Computed values

1. *AlH(CH3)2 + *NiCl2 → *AlH(CH3)2Cl + *NiCl on Al-terminated NiAl(100): rev-vdW-DF2 Ni-Cl distance in the transition state (breaking bond) 3.06 Å, Al-Cl distance in the transition state (forming bond) 3.72 Å, magnitude of the transition state's imaginary frequency (rigid slab) 65 cm-1, net Bader charge on the adsorbate in the transition state -3.61 e, zero-point correction to the forward barrier 0.00 eV